{"compound": "LaCeIr2Ga6", "space_group": "Amm2", "system": "+2% biaxial strain in the (001) plane", "method": "hybrid DFT (HSE06)", "mean atomic volume [Å³ per atom]": 19.9}
{"compound": "Cu2MnSiSe4", "space_group": "I-42m", "method": "DFT (LDA)", "softest optical mode frequency at q = 0 (negative if unstable) [cm^-1]": 54.48}
{"compound": "Ba2SbZnN", "space_group": "P4/mmm", "method": "DFT (PBEsol)", "mean atomic volume [Å³ per atom]": 27.5}
{"compound": "Cd5S2Se3", "space_group": "R3m, No. 160", "method": "DFT (PBEsol)", "heat of formation [eV atom⁻¹]": -0.59}
{"compound": "TiP-type ZrAs", "method": "WC", "density of states within about 0.2 eV of the Fermi energy [states/eV per atom]": 0.322}
{"compound": "CaMg3", "space_group": "Fm-3m, No. 225", "method": "SCAN", "mean atomic volume [Å³ per atom]": 25.8}
{"compound": "LiAgGa2S4", "space_group": "I-42m", "method": "DFT (r2SCAN)", "electron effective mass m* [mₑ]": 0.26}
{"compound": "GaAl2P3", "space_group": "Imm2, No. 44", "system": "under 2 GPa", "method": "DFT (PBEsol)", "remark": "without LO-TO splitting", "highest-frequency Γ mode without LO–TO splitting [cm^-1]": 453}
{"compound": "RbK3Na2As2", "space_group": "P3m1", "method": "DFT (LDA)", "heat of formation [eV atom⁻¹]": -0.42}
{"compound": "LaY2Tl3S3TeSe2", "space_group": "Cm, No. 8", "method": "DFT (PBEsol)", "direction-averaged optical dielectric constant": 8.371, "zero-frequency electronic refractive index (directional average)": 2.893}
{"compound": "Hg4MgS4Se", "space_group": "R3m", "method": "DFT (r2SCAN)", "remark": "without LO-TO splitting", "highest-frequency Γ mode without LO–TO splitting [cm^-1]": 357}
{"compound": "CoCu5", "space_group": "P4/mmm, No. 123", "system": "under uniaxial strain of +0.75% in the [001] direction", "method": "MEAM (force field)", "softest optical mode frequency at q = 0 (negative if unstable) [cm^-1]": 80.32}
{"compound": "Ni3CuPt2", "space_group": "C2/m, No. 12", "method": "DFT (PBEsol)", "NiPt–NiCu mixing energy (R-3m endmembers as reference) [meV atom⁻¹]": 11.57, "ν_VRH": 0.335, "speed of sound (longitudinal, polycrystalline) [km s⁻¹]": 4.952, "v_t (polycrystal) [km s⁻¹]": 2.464, "θ_D^el [K]": 356.4}
{"compound": "SrCa2Mg6Sb6", "space_group": "P-31m, No. 162", "method": "DFT (PBEsol)", "static relative permittivity": 16.7}
{"compound": "BaNiCu", "space_group": "P-6m2, No. 187", "system": "constrained to the BaNiZn lattice", "method": "DFT (PBEsol)", "ρ_0λ averaged over transport directions [10⁻¹⁶ Ω m²]": 17.48, "ρλ figure of merit for basal-plane transport [10⁻¹⁶ Ω m²]": 13.64, "ρ_0λ along c [10⁻¹⁶ Ω m²]": 40.00}
{"compound": "1T-PtS2", "system": "shear strain of +3.38% between the [1-100] and [0001] directions", "observed": "unstrained PtS2 (P-3m1): band gap = 0.95 eV", "method": "rev-vdW-DF2", "computed band gap [eV]": 0.32}
{"compound": "CuAlGe", "space_group": "F-43m, No. 216", "method": "DFT (PBEsol)", "bulk elastic modulus [GPa]": 92}
{"compound": "BaCF", "space_group": "C2/m, No. 12", "method": "BEEF-vdW", "computed band gap [eV]": 3.43}
{"compound": "Ni3CuAl4", "space_group": "P4/mmm", "method": "LAK", "density of states within about 0.2 eV of the Fermi energy [states/eV per atom]": 0.314}
{"compound": "ZnCd2Al2Te6", "space_group": "P1, No. 1", "method": "PET-MAD-S 1.6 (machine-learned potential)", "G_VRH [GPa]": 15.92, "Hill-averaged Young's modulus [GPa]": 40.71, "ν_VRH": 0.279, "speed of sound (longitudinal, polycrystalline) [km s⁻¹]": 3.194, "v_t (polycrystal) [km s⁻¹]": 1.768, "θ_D^el [K]": 183.0}
{"compound": "Mg4ZnCdS6", "space_group": "C2/m, No. 12", "method": "MACE-MPA-0 (machine-learned potential)", "remark": "without LO-TO splitting", "highest-frequency Γ mode without LO–TO splitting [cm^-1]": 366}
{"compound": "MgWS4", "space_group": "P2/c, No. 13", "system": "-1.5% (100) biaxial strain", "method": "DFT (PBEsol)", "mean atomic volume [Å³ per atom]": 19.8}
{"compound": "CoMo3", "space_group": "Immm, No. 71", "system": "under uniaxial strain of +1% in the [001] direction", "method": "DFT (PBEsol)", "net magnetization [μB/atom]": 0.33}
{"compound": "CdAlSbSe", "space_group": "R3m, No. 160", "method": "DFT (PBEsol)", "computed E_g^dir [eV]": 0.398}